First-principles data

At the r2SCANh level, Cu2 Ga2 Se1 Te3 (#5) shows a theoretical bandgap energy of 1.2 eV.